We ran rVV10 on C₅H₄Br₂OS₂ (space group C2/c) (4 GPa) and found that its hole conductivity effective mass (directional harmonic mean) is 0.709 m_0.
When InAlS₃ (space group P6₃/mmc) (under biaxial strain of +2% in the (101̄0) plane) is calculated with r²SCAN (remark: doubtful), the hole conductivity effective mass (directional harmonic mean) is 0.857 m_0.
We ran GGA-PBEsol on TiRhCoGe (space group R3m) (-0.8% biaxial strain in the (0001) plane) (remark: doubtful: the gap is so narrow that the bands may be inverted) and found that its hole conductivity effective mass (directional harmonic mean) is 0.441 m_0.
We ran WC on Pb₂ZnWO₆ (lead zinc tungstate) (space group I4/m) (remark: doubtful) and found that its hole conductivity effective mass (directional harmonic mean) is 0.599 m_0.
When Zn₄TaNbO₉ (space group P3c1) is calculated with GGA-PBEsol (remark: doubtful), the hole conductivity effective mass (directional harmonic mean) is 1.469 m_0.
We ran TPSS on K₂HgTiSe₄ (space group I4̄2m) and found that its hole conductivity effective mass (directional harmonic mean) is 1.215 m_0.
When CsZnCoH₆ (space group P312) (3 GPa) is calculated with r²SCAN, the hole conductivity effective mass (directional harmonic mean) is 1.671 m_0.
We ran r2SCAN-L on Li₂NbVS₄ (space group P6̄m2) and found that its hole conductivity effective mass (directional harmonic mean) is 0.904 m_0.
When RbK₂Tl₃I₆ (space group C2/m) is calculated with TASK, the hole conductivity effective mass (directional harmonic mean) is 1.466 m_0.
When cubic BZO (under biaxial strain of -1% in the (110) plane) is calculated with vdW-DF-C09, the hole conductivity effective mass (directional harmonic mean) is 1.157 m_0, the strain energy per atom is 3.066 meV atom⁻¹ and the half-trace of the in-plane stress tensor (compression negative) is -3.387 GPa.
When Pb4SeSTe2 (space group I-4) is calculated with GGA-PBEsol (remark: doubtful), the hole conductivity effective mass (directional harmonic mean) is 0.498 m_0.
When Ga₄AlAs₃Sb₂ (space group Imm2) (2 GPa) is calculated with r²SCAN, the hole conductivity effective mass (directional harmonic mean) is 0.132 m_0.
When CH₃F (space group P2₁/c) is calculated with HSE06+D3(BJ) (remark: doubtful), the hole conductivity effective mass (directional harmonic mean) is 2.744 m_0.
We ran DFT-LDA on C₆H₄Br₂S (space group P2₁/c) (1 GPa) and found that its hole conductivity effective mass (directional harmonic mean) is 2.013 m_0.
We ran optPBE-vdW on Br₃F (space group Cmc2₁) and found that its hole conductivity effective mass (directional harmonic mean) is 2.608 m_0.
We ran HSE on Sr2ZrPbO6 (space group C2/m) (remark: doubtful) and found that its hole conductivity effective mass (directional harmonic mean) is 0.701 m_0.
When C₁₀HgMn₂O₁₀ (space group P1̄) (1.5 GPa) is calculated with rev-vdW-DF2, the hole conductivity effective mass (directional harmonic mean) is 3.220 m_0.
We ran r²SCAN on Cd₂Zn₅S₄Se₃ (space group R3m) and found that its hole conductivity effective mass (directional harmonic mean) is 0.479 m_0.
When Na4MgSi2Se6 (space group C2) (-1% uniaxial strain along [100]) is calculated with r²SCAN (remark: doubtful), the hole conductivity effective mass (directional harmonic mean) is 1.338 m_0.
When Ga₂CS (space group P4̄m2) (in the unit cell of Al₂CS) is calculated with GGA-PBEsol (remark: doubtful: the gap is so narrow that the bands may be inverted), the hole conductivity effective mass (directional harmonic mean) is 0.328 m_0.
We ran GGA-PBEsol on Pb₂MgZnSe₄ (space group Pm) and found that its hole conductivity effective mass (directional harmonic mean) is 0.589 m_0.
When Ca₂AuO₂Cl (space group R3̄m) (under biaxial strain of -1% in the (0001) plane) is calculated with MS0 (remark: doubtful), the hole conductivity effective mass (directional harmonic mean) is 1.471 m_0.
When C10H4F2O2S (space group Pnma) (at 1.5 GPa) is calculated with rVV10, the hole conductivity effective mass (directional harmonic mean) is 5.802 m_0.
We ran MGGAC on As₄Se₂S₃ (space group C2/c) (-3.6% axial strain along [100] at fixed cross-section) and found that its hole conductivity effective mass (directional harmonic mean) is 0.463 m_0 and its median optical transition energy is 4.796 eV.